Computed values

Q: What does r2SCAN give for AuCu3-type Sn<sub>3</sub>Th?
A: The α<sub>V</sub>/3 at room temperature (r2SCAN, full QHA) is 19.7 ×10⁻⁶ K⁻¹, the r²SCAN fraction of the positive part of CTE(300 K) compensated by modes with γ<sub>i</sub> < 0 is 0.0 % and the (∂P/∂T)_V (high-T limit, r2SCAN) is 3.71 MPa/K.